Computed values

| crystal | symmetry | system | theory | energy of hydrolysis to PH3 [eV per H₂O] |
|---|---|---|---|---|
| Ni1 P6 Pt2 | Pbca, orthorhombic | anion: P | DFT-r2SCAN | -0.19 |
| As1 B2 P1 | I-42d, tetragonal | anion: P | r2SCAN+rVV10 | -0.91 |